First-principles data

Q: What does r2SCAN give for Al₈Au₅Si₂Y₂ [Cmmm]?
A: The wavelength at the reflectance minimum is 480 nm and the reflectivity at the bottom of the spectral dip is 37 %.

Task: estimate the r2SCAN result for TaRu6Ga5 [Cmmm].
Answer: wavelength at the reflectance minimum 730 nm and reflectivity at the bottom of the spectral dip 35 %

Task: estimate the r2SCAN result for PdSc [Pnma].
Answer: wavelength at the reflectance minimum 400 nm and reflectivity at the bottom of the spectral dip 36 %

Task: estimate the r2SCAN result for In₃Mg₃Sn₂ [Pmmm].
Answer: wavelength at the reflectance minimum 600 nm and reflectivity at the bottom of the spectral dip 80 %

Task: estimate the r2SCAN result for Ac3Al4Sn2 [C2/m].
Answer: wavelength at the reflectance minimum 530 nm and reflectivity at the bottom of the spectral dip 47 %

Q: What does r2SCAN give for Au₂InTb₂ [P4/mbm]?
A: The wavelength at the reflectance minimum is 540 nm and the reflectivity at the bottom of the spectral dip is 44 %.

Q: What does r2SCAN+rVV10 give for As₂Ba₂Ga₂P [C2/m]?
A: The wavelength at the reflectance minimum is 520 nm and the reflectivity at the bottom of the spectral dip is 34 %.

Task: estimate the r2SCAN result for CuRhZn₂ [P4/mmm].
Answer: wavelength at the reflectance minimum 660 nm and reflectivity at the bottom of the spectral dip 48 %

Q: What does r2SCAN give for Sm2Pd2Cd [P4/mbm]?
A: The wavelength at the reflectance minimum is 440 nm and the reflectivity at the bottom of the spectral dip is 45 %.

Task: estimate the r2SCAN result for S₃Sc₆Se₂Si [C2/m].
Answer: wavelength at the reflectance minimum 670 nm and reflectivity at the bottom of the spectral dip 23 %

Q: What does r2SCAN give for TiRu4Al3 [I4/mmm]?
A: The wavelength at the reflectance minimum is 600 nm and the reflectivity at the bottom of the spectral dip is 37 %.

Task: estimate the r2SCAN result for AuInScY [F-43m].
Answer: wavelength at the reflectance minimum 600 nm and reflectivity at the bottom of the spectral dip 42 %

Q: What does r2SCAN give for TaCuZnGa [Pmmm]?
A: The wavelength at the reflectance minimum is 610 nm and the reflectivity at the bottom of the spectral dip is 39 %.

Q: What does r2SCAN+U give for delafossite CuEuO₂?
A: The wavelength at the reflectance minimum is 630 nm and the reflectivity at the bottom of the spectral dip is 9 %.

Task: estimate the r2SCAN result for AuGa₃Mg₄ [P4/mmm].
Answer: wavelength at the reflectance minimum 440 nm and reflectivity at the bottom of the spectral dip 58 %

Task: estimate the r2SCAN result for Ti2RhPd5 [Pbam].
Answer: wavelength at the reflectance minimum 470 nm and reflectivity at the bottom of the spectral dip 60 %